At the DFT (r2SCAN) level, orthorhombic Ti2Nb2VB6 in Cmmm shows an unsigned quadrupole coupling constant (QCC) of Nb of 29.7 MHz, a highest ν_NQR(Nb) of 4.95 MHz, a principal component of the electric field gradient at the vanadium site of -3.91 ×10²¹ V/m², an asymmetry parameter η of the V EFG tensor of 0.85, an unsigned quadrupole coupling constant (QCC) of V of 4.92 MHz and a highest ν_NQR(V) of 0.974 MHz.
At the DFT (r2SCAN) level, hexagonal MgCo6SbAs3 in P-6m2 shows an unsigned quadrupole coupling constant (QCC) of Sb of 44.3 MHz, a highest ν_NQR(Sb) of 13.3 MHz, a principal component of the electric field gradient at the arsenic site of -9.70 ×10²¹ V/m², an asymmetry parameter η of the As EFG tensor of 0.23, an unsigned quadrupole coupling constant (QCC) of As of 72.9 MHz and a highest ν_NQR(As) of 36.8 MHz.
At the DFT (r2SCAN) level, orthorhombic VFe4Ga in Cmmm shows an unsigned quadrupole coupling constant (QCC) of Ga of 5.68 MHz and a highest ν_NQR(Ga) of 2.89 MHz.
At the DFT (r2SCAN) level, CrB-type LaGa in Cmcm shows an unsigned quadrupole coupling constant (QCC) of Ga of 11.0 MHz and a highest ν_NQR(Ga) of 6.06 MHz.
According to DFT (r2SCAN), tetragonal ScTiNb in P4/nmm has an unsigned quadrupole coupling constant (QCC) of Ti of 9.77 MHz, a highest ν_NQR(Ti) of 2.08 MHz, a principal component of the electric field gradient at the niobium site of 2.74 ×10²¹ V/m², an asymmetry parameter η of the Nb EFG tensor of 0.13, an unsigned quadrupole coupling constant (QCC) of Nb of 21.2 MHz and a highest ν_NQR(Nb) of 3.52 MHz.
At the r²SCAN+rVV10 level, rhombohedral SrCeAsP in R3m shows an unsigned quadrupole coupling constant (QCC) of As of 11.3 MHz, a highest ν_NQR(As) of 5.63 MHz, a principal component of the electric field gradient at the phosphorus site of 0.75 ×10²¹ V/m² and an asymmetry parameter η of the P EFG tensor of 0.00.
According to DFT (r2SCAN), orthorhombic GaV2S4 in Imm2 has an unsigned quadrupole coupling constant (QCC) of V of 5.66 MHz and a highest ν_NQR(V) of 1.12 MHz.
According to r²SCAN+U, GaTiV2O6 in R3 has an unsigned quadrupole coupling constant (QCC) of Ti of 3.74 MHz and a highest ν_NQR(Ti) of 0.801 MHz.